Simulation summary

[r2SCAN with HSE06's shift] amorphous In67Zn33 oxide (remark: a learned potential made the glass): index of refraction at 633 nm = 2.158
[r2SCAN+rVV10] amorphous As₀.₄₁Se₀.₅₉ (remark: a learned potential made the glass): mass density = 4.465 g/cm³, Young's modulus = 15.4 GPa, average coordination number = 2.42, mean bond length ⟨d⟩ = 2.428 Å, formation energy per atom = -0.0386 eV atom⁻¹
[r2SCAN+rVV10] amorphous Zn₀.₄₆Ge₀.₂₄In₀.₁₇Sn₀.₁₃O₁.₄₅₅ (remark: a learned potential made the glass): mass density = 5.701 g/cm³, Young's modulus = 93.1 GPa, mean coordination of the cations = 4.79, mean bond length ⟨d⟩ = 1.994 Å, formation energy per atom = -1.70 eV atom⁻¹
[r2SCAN with HSE06's shift] amorphous Ge₀.₁₂Sb₀.₂₅Te₀.₅₁Se₀.₁₂ (remark: a learned potential made the glass): index of refraction at 1550 nm = 4.665
[r2SCAN+rVV10] amorphous Si₀.₅₅B₀.₂₆Al₀.₁₉O₁.₇₇₅ (remark: a learned potential made the glass): mass density = 2.196 g/cm³, Young's modulus = 60.1 GPa, mean coordination of the cations = 3.77, mean bond length ⟨d⟩ = 1.593 Å, formation energy per atom = -2.87 eV atom⁻¹
[r2SCAN+rVV10] amorphous Sn75Ge17In8 oxide (remark: a learned potential made the glass): mass density = 6.280 g/cm³, Young's modulus = 114 GPa, mean coordination of the cations = 5.69, mean bond length ⟨d⟩ = 2.042 Å, formation energy per atom = -1.73 eV atom⁻¹
[r2SCAN with HSE06's shift] amorphous Ge11Sb8Se81 (remark: a learned potential made the glass): index of refraction at 1550 nm = 2.652
[DFT (r2SCAN)] Co₀.₆₅Y₀.₁₅Si₀.₁₄B₀.₀₆ glass (remark: a learned potential made the glass): mass density = 6.969 g/cm³, average coordination number = 11.7, mean bond length ⟨d⟩ = 2.636 Å, formation energy per atom = -0.131 eV atom⁻¹
[r2SCAN+rVV10] amorphous AlZrOxNy (Al:Zr = 87:13, O:N = 59:41) (remark: a learned potential made the glass): mass density = 3.523 g/cm³, Young's modulus = 176 GPa, mean coordination of the cations = 4.46, mean bond length ⟨d⟩ = 1.901 Å, formation energy per atom = -2.43 eV atom⁻¹
[r2SCAN+rVV10] amorphous Ge₀.₁₃Sb₀.₅₇Te₀.₃ (remark: a learned potential made the glass): mass density = 5.964 g/cm³, Young's modulus = 27.1 GPa, average coordination number = 2.95, mean bond length ⟨d⟩ = 2.836 Å, formation energy per atom = 0.0896 eV atom⁻¹
[r2SCAN with HSE06's shift] amorphous Zr₀.₅₉Ta₀.₂₇Hf₀.₁₄O₂.₁₃₅ (remark: a learned potential made the glass): computed optical gap E_opt from Tauc extrapolation = 4.87 eV, index of refraction at 633 nm = 2.179
[DFT (r2SCAN)] amorphous Hf₀.₃Zr₀.₃Ta₀.₂₈Si₀.₁₂O₂.₁₄ (remark: a learned potential made the glass): total dielectric constant (electronic + ionic) = 16.7